Simulation summary

Formula  Symmetry  Case  Theory  Remark  Result  experimental value
perovskite MgGeO3  -  -  AM05  doubtful  hole eff. mass (directional harmonic avg.) 1.576 m_0  -
MgSnO3  P4mm  -  LDA  -  calculated Eg 1.22 eV  MgSnO3 (phase not stated): optical gap 3.38 eV (film, direct allowed, spray-deposited from 1:1 Mg:Sn solution, annealed at 500 C, Tauc plot)
Hf3Mn2Ag  P4/mmm, no. 123  -  SevenNet-l3i5 (machine-learned potential)  -  C44 3.33 GPa; Hill-averaged Poisson ratio 0.451; polycrystalline longitudinal elastic wave velocity vl 3.745 km s⁻¹; vt (polycrystal) 1.118 km s⁻¹; Debye characteristic temperature from elastic data 146.8 K  -
ordered MoReS3.5Se0.5  P3m1, no. 156  -  HSE06+D3(BJ)  -  N(E) within ~0.4 eV of EF 0.371 states/eV per atom  -
ordered In0.5Ga0.5S0.25Se0.75  Pm, no. 6  (001) plane strained biaxially by -2.4%  PET-OMAD-S+D3(BJ) (machine-learned potential)  -  E(ε) − E(0) 9.188 meV/atom; mean in-plane stress (negative in compression) -2.635 GPa  -
Hf2FeSi  I-4m2  -  MACE-MPA-0 (machine-learned potential)  without LO-TO splitting  highest optical phonon frequency at Γ 344 1/cm  -
SO2  I41/amd, no. 141  -  vdW-DF3-opt2  -  energy per atom referenced to the Aea2 structure 1004 meV/atom  -
NaLa2TaO6  P21/c  -1.5% biaxial strain in the (001) plane, other dimensions held  r²SCAN  -  E(ε) − E(0) 6.030 meV/atom; mean in-plane stress (negative in compression) -4.484 GPa  -
HfFe5  F-43m, no. 216  (001) plane strained biaxially by +1%  PBEsol  -  total magnetic moment per atom 1.69 μB/atom  -
Zr2PdCu  P4/mmm, no. 123  uniaxial [110] strain of +2%, laterally clamped  PET-OMAD-S (machine-learned potential)  -  E(ε) − E(0) 3.895 meV/atom; uniaxial stress σ (positive in tension) 3.504 GPa  -
Cu2MnGeS4  I-42m  -  HSE03  -  total magnetic moment per atom 0.62 μB/atom  -
MnSTe  F-43m, no. 216  -  PET-OMat-S (machine-learned potential)  without LO-TO splitting  highest optical phonon frequency at Γ 427 1/cm  -